DFT results

At the HSE level, an O vacancy occupied by a single H atom in amorphous In2O3, 150-atom cells (averaged over sites) (remark: a learned potential made the glass; not checked against measurements; only 5 of 12 sites gave a value; in r2SCAN it would probably ionise first at some sites) shows a ΔE‡ of the lowest-barrier hop from H on metal to hydroxyl, defect charge +1 of 1.10 eV.
According to DD-PBE0, interstitial fluorine in amorphous indium gallium zinc oxide (In:Ga:Zn = 3:1:2) (averaged over sites) (remark: a learned potential made the glass; not checked against measurements; a lower hop is often missed; one hop doesn't show how mobile it is) has a lowest barrier to a single site-to-site hop of F, q = -1 of 1.03 eV.
According to DD-PBE0, interstitial fluorine in amorphous indium gallium zinc oxide (In:Ga:Zn = 4:1:1) (averaged over sites) (remark: a learned potential made the glass; not checked against measurements; a lower hop is often missed; one hop doesn't show how mobile it is) has a lowest barrier to a single site-to-site hop of F, q = -1 of 0.99 eV.